According to r2SCAN meta-GGA, V₂As (vanadium arsenide) [No. 64] has a plasma frequency ω_p of 2.19 eV, a Fermi velocity v_F (rms) of 2.42 ×10⁵ m/s, a bulk resistivity × electron mean free path of 26.7 ×10⁻¹⁶ Ω m², a ħω_p,min of 1.08 eV, a largest intraband plasma frequency of 2.61 eV and a resistivity scaling figure of merit ρλ for the best axis of 18.4 ×10⁻¹⁶ Ω m².